First-principles data

formula	space group	case	functional	remark	E_f [eV]
Nb2CN	Pmm2	neutral Nb vacancy (next to 4 C and 2 N), 32-atom cell, from the pure elements	r2SCAN	doubtful: it includes the strain energy of another functional's geometry	4.42
orthorhombic Si2 W1	Immm	C_i^{0}, Si-rich chemical potentials, 27 atoms per supercell, biaxial ε_∥ = -0.5% in (100)	PBE	doubtful: it includes the strain energy of another functional's geometry	4.86